HfO$_{2}$($\bar{1}$11) (monoclinic, hydroxylated, 2.3 terminal OH nm⁻² + 2.3 bridging OH nm⁻²), surface Hf atom (bonded to 6 O, and to O of the adsorbate; 1.6 Å below the adsorbate-free surface's top heavy atom) beside intact adsorbed SiMe3(OMe), surface concentration Γ = 0.76 nm⁻² by r2SCAN on r2SCAN+rVV10 geometries (remark: at best metastable, as a reacted form is lower) => initial-state Bader charge of Hf (no core hole) 2.68 e, Bader atomic charge q(Hf) in the core-hole final state, hole charge counted 2.82 e